Simulation summary

| compound | space group | case | theory | atomic volume [Å³ per atom] |
|---|---|---|---|---|
| rhombohedral Mn<sub>3</sub>Co<sub>2</sub>O<sub>5</sub> | R-3m, No. 166 | - | CHGNet 0.3.0 (machine-learned potential) | 10.7 |
| hexagonal InAlO<sub>3</sub> | P6<sub>3</sub>/mmc, No. 194 | at 1.5 GPa | PBEsol | 10.8 |
| tetragonal PbCaRu<sub>2</sub>O<sub>6</sub> | I-42m, No. 121 | -1% uniaxial strain along [100] | MACE-MPA-0 (machine-learned potential) | 12.3 |
| tetragonal Ba<sub>2</sub>LiScO<sub>4</sub> | P4/mmm, No. 123 | -1% biaxial strain in the (001) plane | MACE-MPA-0 (machine-learned potential) | 17.4 |